isolated slab with 8 metal-atom layers built from bulk P42/nmc HfO2 in the (110) orientation, Miller indices referred to a 3.6 × 3.6 × 5.2 Å cell, clean surface by r²SCAN on r²SCAN+rVV10 geometries (remark: not checked against measurements; it may have no barrier to the lower form; only metastable) → surface energy (mean of both faces) 1.86 J/m2, energy relative to the bulk monoclinic (P21/c) phase 524.5 meV per cation, magnitude of the difference between its faces' vacuum levels 0.01 eV